First-principles data

Q: What does r2SCAN give for an In atom (bonded to 5 O; to 6 O without the defect; 2.45 Å from the defect) at an O vacancy (charge +2; the missing O was bonded to 2 In, 1 Ga and 1 Zn; nearest metals In at 2.3 Å, Zn at 2.4 Å, In at 2.5 Å, Ga at 2.8 Å and Zn at 3.3 Å) in amorphous InGaZnO₄ (a-InGaZnO₄) (remark: such values missed their lab check, which had only other elements; a learned potential made the glass)?
A: The QCC C_Q for In-115 is 236 MHz and the EFG asymmetry parameter η is 0.79.